Calculated properties

DFT-r2SCAN predicts that a Zn atom (bonded to 4 O; 2.95 Å from the defect) at an O vacancy (charge 0; the missing O was bonded to 4 Zn; nearest metals Zn at 1.7 Å, Zn at 1.9 Å, Zn at 2.1 Å, Zn at 2.8 Å and Zn at 2.9 Å) in amorphous InZnO_x (In/Zn = 1/5) (remark: such values missed their lab check; a learned potential made the glass; it may ionize in a larger cell) has a quadrupole coupling C_Q of ⁶⁷Zn of 16.0 MHz and a field-gradient asymmetry η of 0.43. DFT-r2SCAN predicts that a Zn atom (bonded to 4 O; to 3 O without the defect; 3.53 Å from the defect) at an O vacancy holding one H (charge +1; as H on metal; the missing O was bonded to 2 In, 1 Ga and 1 Zn; nearest metals Ga at 1.8 Å, In at 2.2 Å, In at 2.6 Å, Zn at 3.6 Å and Zn at 3.7 Å) in a-InGaZnO4 at a low density of 5.53 g/cm³ (remark: such values missed their lab check; a learned potential made the glass; includes a lasting rearrangement of the glass) has a quadrupole coupling C_Q of ⁶⁷Zn of -32.7 MHz and a field-gradient asymmetry η of 0.56. HSE06 on r2SCAN geometries gives a Zn atom (bonded to 4 O; 3.62 Å from the defect) at an O vacancy holding two H (charge +2; as one H on metal and a hydroxyl; the missing O was bonded to 1 In, 1 Ga and 1 Zn; nearest metals Ga at 1.8 Å, Zn at 2.1 Å, In at 2.1 Å, Ga at 3.0 Å and Zn at 3.6 Å) in amorphous indium gallium zinc oxide with an atomic ratio of In:Ga:Zn = 2:1:1 (remark: such values missed their lab check; a learned potential made the glass; includes a lasting rearrangement of the glass) a quadrupole coupling C_Q of ⁶⁷Zn of -37.3 MHz. DFT-r2SCAN gives a Zn atom (bonded to 2 O and 1 H; to 4 O without the defect; 1.48 Å from the defect) at an O vacancy holding one H (charge -1; as H on metal; the missing O was bonded to 1 In and 3 Zn; nearest metals Zn at 1.5 Å, Zn at 1.8 Å, In at 2.0 Å, Zn at 2.5 Å and Zn at 3.1 Å) in amorphous InZnO_x (In/Zn = 1/3) (remark: such values missed their lab check; a learned potential made the glass; it may ionize in a larger cell; metals trap two of the electrons, and in HSE06 such forms are almost never as stable as charge +1) a quadrupole coupling C_Q of ⁶⁷Zn of 11.9 MHz and a field-gradient asymmetry η of 0.34. LAK on r2SCAN geometries gives a Zn atom (bonded to 3 O; to 4 O without the defect; 1.62 Å from the defect) at an O vacancy (charge 0; the missing O was bonded to 1 Ga and 3 Zn; nearest metals Ga at 1.6 Å, Zn at 1.6 Å, Zn at 1.9 Å, Zn at 2.5 Å and Zn at 3.3 Å) in amorphous indium gallium zinc oxide with an atomic ratio of In:Ga:Zn = 1:3:6 (remark: such values missed their lab check; a learned potential made the glass) a quadrupole coupling C_Q of ⁶⁷Zn of 15.1 MHz. r2SCAN with semicore states gives a Zn atom (bonded to 4 O at 1.93 to 2.04 Å) (the lower in coupling of 2 such) in amorphous Ga-Zn oxide (Ga:Zn = 1:5) (defect-free, quenched sample 2) (remark: such values missed their lab check; a learned potential made the glass) a quadrupole coupling C_Q of ⁶⁷Zn of 9.3 MHz. DFT-r2SCAN predicts that a Zn atom (bonded to 4 O at 1.94 to 2.01 Å) in amorphous In-Ga-Zn oxide (In:Ga:Zn = 3:1:2) (defect-free, quenched sample 2) (remark: such values missed their lab check; a learned potential made the glass) has a quadrupole coupling C_Q of ⁶⁷Zn of 13.8 MHz and a field-gradient asymmetry η of 0.86. HSE06 on r2SCAN geometries predicts that a Zn atom (bonded to 4 O at 1.91 to 2.10 Å) in amorphous indium gallium zinc oxide with an atomic ratio of In:Ga:Zn = 1:1:2 (defect-free, melt-quenched sample 1) (remark: such values missed their lab check; a learned potential made the glass) has a quadrupole coupling C_Q of ⁶⁷Zn of 24.2 MHz. DFT-r2SCAN predicts that a Zn atom (bonded to 4 O; 3.63 Å from the defect) at an O vacancy holding one H (charge -1; as H on metal; the missing O was bonded to 4 Zn; nearest metals Zn at 1.1 Å, Zn at 1.6 Å, Zn at 2.2 Å, Zn at 3.2 Å and Zn at 3.3 Å) in amorphous indium gallium zinc oxide with an atomic ratio of In:Ga:Zn = 1:1:4 (remark: such values missed their lab check; a learned potential made the glass; metals trap two of the electrons, and in HSE06 such forms are almost never as stable as charge +1; includes a lasting rearrangement of the glass) has a quadrupole coupling C_Q of ⁶⁷Zn of -20.5 MHz and a field-gradient asymmetry η of 0.61. LAK on r2SCAN geometries gives a Zn atom (bonded to 5 O; 2.37 Å from the defect) at interstitial H (charge -1; as a hydroxyl; nearest metals Zn at 2.4 Å, Zn at 2.4 Å, Zn at 2.5 Å, In at 2.7 Å and In at 3.0 Å) in amorphous InZnO_x (In/Zn = 1/1) (remark: such values missed their lab check; a learned potential made the glass; it may ionize in a larger cell; metals trap two of the electrons, and in HSE06 such forms are almost never as stable as charge +1) a quadrupole coupling C_Q of ⁶⁷Zn of 23.0 MHz. LAK on r2SCAN geometries predicts that a Zn atom (bonded to 4 O at 1.93 to 2.10 Å) in amorphous In-Zn oxide (In:Zn = 5:1) (defect-free, quenched sample 2) (remark: such values missed their lab check; a learned potential made the glass; the sign means little, as η is near 1) has a quadrupole coupling C_Q of ⁶⁷Zn of 10.2 MHz. LAK on r2SCAN geometries gives a Zn atom (bonded to 2 O and 1 H; to 4 O without the defect; 1.64 Å from the defect) at interstitial H (charge -1; as H on metal; nearest metals Zn at 1.6 Å, Zn at 1.6 Å, Zn at 2.6 Å, Zn at 2.8 Å and Zn at 3.5 Å) in amorphous GaZnO_x (Ga/Zn = 1/2) (remark: such values missed their lab check; a learned potential made the glass; usually not the lowest form at this charge; includes a lasting rearrangement of the glass) a quadrupole coupling C_Q of ⁶⁷Zn of 57.6 MHz.